DFT results

Crystal, Space group, Functional, Remark, Largest instantaneous moment of a d shell [μB], Mass enhancement of the quasiparticles
WRu2Ni, P4/mmm, PBEsol+DMFT, "doubtful: differences from other cells or methods may come from unequal k-meshes, smearings or other settings", 1.529, 1.212